the Sr-Pd-In compound Sr3Pd4In2 [C2/m] was studied in DFT-r2SCAN, where its unscreened plasma energy of free electrons equals 4.27 eV, its least unscreened plasma energy over polarisations equals 2.65 eV, its lowest plasmon equals 6.54 eV, its plasmonic quality −ε1/ε2 at 633 nm equals 0.65, its sunlight absorbed by an opaque piece equals 37 % and its daylight through a 10 nm film equals 47 %.